Simulation summary

Sc4SbTe4 (C2/m) / r2SCAN, with faces that a learned potential relaxed and DFT didn't / formation energy of a 5 nm particle, from slabs that a learned potential relaxed and DFT didn't: -1.231 eV per atom
Ba2CuO4 (I4/mmm, tetragonal) / r2SCAN, with faces that a learned potential relaxed and DFT didn't / formation energy of a 5 nm particle, from slabs that a learned potential relaxed and DFT didn't: -1.846 eV per atom
Zr4InC2 (Cmcm, orthorhombic) / r2SCAN, with faces that a learned potential relaxed and DFT didn't / formation energy of a 5 nm particle, from slabs that a learned potential relaxed and DFT didn't: -0.417 eV per atom
InSiS3 (P1, triclinic) / r2SCAN+rVV10, with faces that a learned potential relaxed and DFT didn't / formation energy of a 5 nm particle, from slabs that a learned potential relaxed and DFT didn't: -0.598 eV per atom
CsGaSe3 (P21/c) / r2SCAN+rVV10, with faces that a learned potential relaxed and DFT didn't / formation energy of a 5 nm particle, from slabs that a learned potential relaxed and DFT didn't: -0.872 eV per atom
Ta2Ga (I4/mcm, tetragonal) / r2SCAN, with faces that a learned potential relaxed and DFT didn't / formation energy of a 5 nm particle, from slabs that a learned potential relaxed and DFT didn't: 0.052 eV per atom
NbGaGe (Cmcm, orthorhombic) / r2SCAN, with faces that a learned potential relaxed and DFT didn't / formation energy of a 5 nm particle, from slabs that a learned potential relaxed and DFT didn't: -0.133 eV per atom
RbC4O3N2H4Cl (P2_1/c, monoclinic) / r2SCAN, with faces that a learned potential relaxed and DFT didn't / formation energy of a 5 nm particle, from slabs that a learned potential relaxed and DFT didn't: -0.775 eV per atom
copper(I) chromite (CuCrO2) (P6_3/mmc, hexagonal) / r2SCAN+U, with faces that a learned potential relaxed and DFT didn't / formation energy of a 5 nm particle, from slabs that a learned potential relaxed and DFT didn't: -1.615 eV per atom
Y2Mo3Ge4 (Pnma, orthorhombic) / r2SCAN, with faces that a learned potential relaxed and DFT didn't / formation energy of a 5 nm particle, from slabs that a learned potential relaxed and DFT didn't: -0.305 eV per atom
Sc2ZrTe4 (C2/m, monoclinic) / r2SCAN, with faces that a learned potential relaxed and DFT didn't / formation energy of a 5 nm particle, from slabs that a learned potential relaxed and DFT didn't: -1.151 eV per atom
ScV2O4 (I4_1/amd, tetragonal), face: (0 0 1) / r2SCAN, with faces that a learned potential relaxed and DFT didn't / formation energy of a 5 nm particle, from slabs that a learned potential relaxed and DFT didn't: -2.820 eV per atom
Sc3InO6 (R-3, rhombohedral) / r2SCAN+rVV10, with faces that a learned potential relaxed and DFT didn't / formation energy of a 5 nm particle, from slabs that a learned potential relaxed and DFT didn't: -3.201 eV per atom
Na2Ti2Sb2O (I4/mmm) / r2SCAN, with faces that a learned potential relaxed and DFT didn't / formation energy of a 5 nm particle, from slabs that a learned potential relaxed and DFT didn't: -1.147 eV per atom
ZrAs2 (Pnma) / r2SCAN, with faces that a learned potential relaxed and DFT didn't / formation energy of a 5 nm particle, from slabs that a learned potential relaxed and DFT didn't: -0.751 eV per atom
La2Ni3 (Cmce) / r2SCAN+rVV10, with faces that a learned potential relaxed and DFT didn't / formation energy of a 5 nm particle, from slabs that a learned potential relaxed and DFT didn't: -0.082 eV per atom